{"compound": "Hf2MoZr", "space_group": "P4/mmm", "method": "DFT-HSE06", "formation enthalpy [eV/atom]": 0.1}
{"compound": "K2LiSb", "space_group": "R3m", "method": "DFT-HSE06", "computed band gap Eg [eV]": 1.2}
{"compound": "Cd3Ir2Pd", "space_group": "Cmmm", "method": "DFT-HSE06", "density of states within about 0.2 eV of the Fermi energy [states/eV per atom]": 0.342}
{"compound": "AgAsCu2O4", "space_group": "Pmn2_1", "method": "MACE-MPA-0 (machine-learned potential)", "remark": "without LO-TO splitting", "highest phonon wavenumber at q = 0 (without LO–TO splitting) [1/cm]": 717}
{"compound": "Al3In2P3Sb2", "space_group": "R3m", "system": "in the Ga2Al3P3Sb2 lattice", "method": "DFT-r2SCAN", "computed band gap Eg [eV]": 0.0}
{"compound": "Mo3S3Se2Te", "space_group": "Cm", "method": "HSE06+D3(BJ)", "computed band gap Eg [eV]": 1.1}
{"compound": "Hg3Se2SnTe2", "space_group": "Fmm2", "method": "DFT-r2SCAN", "minimum optical phonon frequency ω_min at the Γ point (imaginary modes negative) [1/cm]": 26.65}
{"compound": "InO6Sc3", "space_group": "R-3", "method": "DFT-r2SCAN", "orientationally averaged effective hole mass (harmonic average) [m0]": 2.471}
{"compound": "B4HfMo", "space_group": "P6/mmm", "method": "PET-OMAD-S (machine-learned potential)", "formation enthalpy [eV/atom]": -0.7}
{"compound": "HfO4Zn2", "space_group": "Imma", "method": "SevenNet-l3i5+D3(BJ) (machine-learned potential)", "mean atomic volume [Å3/atom]": 12}
{"compound": "As3Ga4N", "space_group": "Cm", "method": "optB86b-vdW", "density of states within about 0.4 eV of the Fermi energy [states/eV per atom]": 0.073}
{"compound": "MoSi2-type Au2Al", "space_group": "I4/mmm", "method": "DFT-PBEsol", "density of states within about 0.2 eV of the Fermi energy [states/eV per atom]": 0.238, "Fermi velocity averaged over the Fermi surface [10⁵ m/s]": 11.50}
{"compound": "AsGa2In2N3", "space_group": "Pm", "method": "DFT-r2SCAN", "mean atomic volume [Å3/atom]": 16}
{"compound": "Cu2S5Sr2Th", "space_group": "C2/m", "method": "DFT-HSE06", "minimum optical phonon frequency ω_min at the Γ point (imaginary modes negative) [1/cm]": 48.25}
{"compound": "HfZrSn", "space_group": "P4/nmm", "method": "WC", "density of states within about 0.2 eV of the Fermi energy [states/eV per atom]": 0.751}
{"compound": "H6LuRbRu", "space_group": "F-43m", "method": "HLE16", "remark": "doubtful", "orientationally averaged effective hole mass (harmonic average) [m0]": 6.834}
{"compound": "Br3GaK", "space_group": "C2/m", "system": "in the RbGaBr3 lattice", "method": "DFT-r2SCAN", "mean NN distance [Å]": 2.612, "average of the 9 shortest interatomic distances from the K site [Å]": 3.691}
{"compound": "Al2Ga2InP5", "space_group": "I-4m2", "method": "PET-OMAD-S (machine-learned potential)", "B0 [GPa]": 77}
{"compound": "Co2P2Zr", "space_group": "P-3m1", "system": "under an applied pressure of 3 GPa", "method": "DFT-HSE06", "minimum optical phonon frequency ω_min at the Γ point (imaginary modes negative) [1/cm]": 186.6}
{"compound": "AlGaSb2", "space_group": "Pmm2", "method": "DFT-r2SCAN", "polycrystalline P-wave velocity [km/s]": 4.535, "transverse acoustic velocity vT in polycrystalline form [km/s]": 2.631, "Debye temperature from elastic wave velocities [K]": 282.3}
{"compound": "Co2MgTa", "space_group": "P4/mmm", "system": "(001) in-plane biaxial strain of -0.8%", "method": "HISS", "remark": "doubtful", "mean atomic volume [Å3/atom]": 15}
{"compound": "Al2Ni3Sn", "space_group": "P-3m1", "method": "DFT (LDA)", "density of states within about 0.2 eV of the Fermi energy [states/eV per atom]": 0.308}
{"compound": "YPdAs", "space_group": "F-43m", "method": "TPSS", "mean atomic volume [Å3/atom]": 21}
{"compound": "Br4O4Sc3V", "space_group": "Fmm2", "system": "under an applied pressure of 6 GPa", "method": "HSE06+D3(BJ)", "mean atomic volume [Å3/atom]": 17}